Simulation summary

When calcium monoaluminate (CaAl2O4) in P21/m is calculated with r2SCAN with spin–orbit coupling, the r2SCAN-calculated gap including spin-orbit effects is 5.70 eV.

When In2SiClF5 in I4mm is calculated with r2SCAN with spin–orbit coupling, the r2SCAN-calculated gap including spin-orbit effects is 3.26 eV.

We ran r2SCAN with spin–orbit coupling on Sc2GeI2 in R-3m and found that its r2SCAN-calculated gap including spin-orbit effects is 0.00 eV.

We ran r2SCAN with spin–orbit coupling on AuIrS4 in P2/m and found that its r2SCAN-calculated gap including spin-orbit effects is 0.65 eV.